Calculated properties

## SnSi6C (P-42m), -1.2% biaxial strain in the (001) plane
HSEsol results
energy relative to the unstrained structure: 3.142 meV per atom
average in-plane stress (σxx + σyy)/2 (tensile > 0): -2.364 GPa

## ordered Cd0.25Zn0.75Te (P-4m2), under biaxial strain of +1.6% in the (001) plane, other dimensions fixed
r²SCAN results
energy relative to the unstrained structure: 4.763 meV per atom
average in-plane stress (σxx + σyy)/2 (tensile > 0): 1.527 GPa

## γ-InSe (R3m), biaxial ε∥ = +2.4%, (0001) plane
rev-vdW-DF2 results
energy relative to the unstrained structure: 6.746 meV per atom
average in-plane stress (σxx + σyy)/2 (tensile > 0): 1.530 GPa

## Mg2SiO4 (P-3m1), biaxial ε∥ = +1%, (0001) plane
r²SCAN results
energy relative to the unstrained structure: 1.304 meV per atom
average in-plane stress (σxx + σyy)/2 (tensile > 0): 2.398 GPa

## LiNbO3-type ZnSnO3, biaxial ε∥ = +2%, (11-20) plane
rigid-ion Morse (force field) results
energy relative to the unstrained structure: 8.900 meV per atom
average in-plane stress (σxx + σyy)/2 (tensile > 0): 6.284 GPa

## WP2 (Cmc21), +4.5% shear strain between [010] and [100]
MACE-MPA-0 (machine-learned potential) results
energy relative to the unstrained structure: 10.18 meV per atom
τ: 4.961 GPa

## chalcopyrite ZnGeP2 (I-42d), biaxial ε∥ = -1.5%, (001) plane
PBEsol results
energy relative to the unstrained structure: 3.846 meV per atom
average in-plane stress (σxx + σyy)/2 (tensile > 0): -2.127 GPa

## CaF2 (Fm-3m), +3% biaxial strain in the (110) plane
PBEsol results
energy relative to the unstrained structure: 10.21 meV per atom
average in-plane stress (σxx + σyy)/2 (tensile > 0): 3.937 GPa

## WSSe (P-3m1), biaxial ε∥ = -0.8%, (0001) plane
LDA results
energy relative to the unstrained structure: 2.164 meV per atom
average in-plane stress (σxx + σyy)/2 (tensile > 0): -2.274 GPa

## Ca2Au2AsP (P3m1), [0001]–[11-20] shear strain: +1.8%
r²SCAN results
remark: doubtful
energy relative to the unstrained structure: 0.579 meV per atom
τ: 0.478 GPa

## BeHg2Zn2Se5 (I-4m2), -2.4% uniaxial deformation along [100]
PET-OMAD-S+D3(BJ) (machine-learned potential) results
energy relative to the unstrained structure: 2.679 meV per atom
longitudinal stress in uniaxial tension (+) or compression (−): -1.578 GPa

## Ba2CdTeO6 (R-3), under biaxial strain of +3.6% in the (0001) plane, other dimensions fixed
PBEsol results
energy relative to the unstrained structure: 29.02 meV per atom
average in-plane stress (σxx + σyy)/2 (tensile > 0): 8.117 GPa

## LiTlZrF6 (P312), biaxial ε∥ = +1.5%, (0001) plane
r²SCAN results
energy relative to the unstrained structure: 1.230 meV per atom
average in-plane stress (σxx + σyy)/2 (tensile > 0): 0.757 GPa

## wurtzite ZnSe (P63mc), +2% uniaxial deformation along [1-100]
PBEsol results
energy relative to the unstrained structure: 1.811 meV per atom
longitudinal stress in uniaxial tension (+) or compression (−): 1.550 GPa

## Y10PN (P2/m), +1% biaxial strain in the (001) plane
PET-OMat-S (machine-learned potential) results
energy relative to the unstrained structure: 1.860 meV per atom
average in-plane stress (σxx + σyy)/2 (tensile > 0): 1.014 GPa

## Ba3OS2 (P-3m1), +0.8% uniaxial strain along [1-100]
mBEEF results
energy relative to the unstrained structure: 0.143 meV per atom
longitudinal stress in uniaxial tension (+) or compression (−): 0.275 GPa